compound & space group & case & theory & remark & vertical emission energy for recombination of a conduction band electron with the defect in charge state 0 [eV] & vertical excitation energy from the defect level to the CBM, initial charge state -1 [eV] & vertical emission energy for radiative hole capture at charge state -1 [eV] & E_abs for hole photoemission to the valence band from q = 0 (vertical) [eV] \\
\hline
monoclinic IGZO (InGaZnO4) & P2/m & complex formed by the In vacancy and substitutional Si on the Ga site (V_In–Si_Ga), with its cations ordered, on the In site with 6 O neighbours at a mean 2.19 Å, net spin 2 μB at charge 0 and 1 μB at charge -1 & HISS & one charge is never the lowest (negative U); the same atoms are lower as another defect; such values missed their lab check & 1.07 & 3.71 & 0.33 & 2.97 \\